Simulation summary

## Ir₁₉Al₁₇Si₂₅ (No. 8)
DFT-r2SCAN results
enthalpy of formation: -0.65 eV per atom

## Pt₆SnBi (No. 107)
DFT-r2SCAN results
enthalpy of formation: -0.20 eV per atom

## zirconium orthogermanate (No. 88)
DFT-r2SCAN results
enthalpy of formation: -2.80 eV per atom

## Li₂Rh₂Pt₂GeSi (No. 115)
DFT-r2SCAN results
enthalpy of formation: -0.75 eV per atom

## Ta₂TeSe₂ (No. 11)
DFT-r2SCAN results
enthalpy of formation: -0.71 eV per atom

## Cs₂ThRu₄Si₂P₂ (No. 139)
r2SCAN+rVV10 results
enthalpy of formation: -0.80 eV per atom

## In3Te2Se (I4/mmm)
r2SCAN+rVV10 results
enthalpy of formation: -0.43 eV per atom

## NdZrSb (No. 139)
DFT-r2SCAN results
enthalpy of formation: -0.95 eV per atom

## TiMoN₂ (No. 44)
DFT-r2SCAN results
enthalpy of formation: -1.25 eV per atom

## ScZr2O2 (R-3m)
DFT-r2SCAN results
enthalpy of formation: -2.41 eV per atom

## hafnium silicon selenide (No. 139)
r2SCAN+rVV10 results
enthalpy of formation: -1.08 eV per atom

## LiSr₄B₃N₆ (No. 229)
DFT-HSE06 results
enthalpy of formation: -1.12 eV per atom

## Sr5O4Te (I-4)
DFT-r2SCAN results
enthalpy of formation: -2.63 eV per atom

## Hf₅Au₄ (No. 139)
DFT-r2SCAN results
enthalpy of formation: -0.48 eV per atom

## Co₁₀AlB₃ (No. 225)
DFT-r2SCAN results
enthalpy of formation: -0.14 eV per atom

## rhombohedral Bi2Te3 (R-3m)
r2SCAN+D4 results
enthalpy of formation: -0.27 eV per atom
experiment: formation enthalpy = -78.7 kJ/mol, or -0.163 eV/atom (hexagonal, 298 K)

## Ni₂₆Zn₈N₉ (No. 38)
DFT-r2SCAN results
enthalpy of formation: -0.13 eV per atom

## Rb₆AlSb₃ (No. 11)
r2SCAN+rVV10 results
enthalpy of formation: -0.57 eV per atom

## FeCo2Rh9 (P-3m1)
DFT-r2SCAN results
enthalpy of formation: -0.02 eV per atom

## B₂₉C₁₄N₂₉ (No. 8)
r2SCAN+rVV10 results
enthalpy of formation: -1.10 eV per atom

## yttrium cyanamide (No. 12)
DFT-r2SCAN results
enthalpy of formation: -0.92 eV per atom

## TiVO₄ (No. 12)
r2SCAN+U results
enthalpy of formation: -2.88 eV per atom

## CsAlGeO₄ (No. 51)
DFT-r2SCAN results
enthalpy of formation: -2.42 eV per atom

## Ti₁₀C₉Sb₂ (No. 166)
DFT-r2SCAN results
enthalpy of formation: -0.90 eV per atom

## t-lanthanum orthovanadate
r2SCAN+U results
enthalpy of formation: -3.21 eV per atom

## Lu₃Zr₂N₂ (No. 164)
DFT-r2SCAN results
enthalpy of formation: -1.13 eV per atom

## Ni9Zn2Ga7 (Cmmm)
DFT-r2SCAN results
enthalpy of formation: -0.34 eV per atom

## Ta₂Au₆Al (No. 69)
DFT-r2SCAN results
enthalpy of formation: -0.11 eV per atom

## ScZrTi₂N₄ (No. 166)
DFT-r2SCAN results
enthalpy of formation: -1.98 eV per atom

## CsKGa₂O(BO₃)₂ (No. 20)
DFT-r2SCAN results
enthalpy of formation: -2.29 eV per atom

## CsNdIr₄Si₄ (No. 129)
DFT-r2SCAN results
enthalpy of formation: -0.82 eV per atom

## Nd₂Te₃O₁₂ (No. 15)
DFT-r2SCAN results
enthalpy of formation: -1.77 eV per atom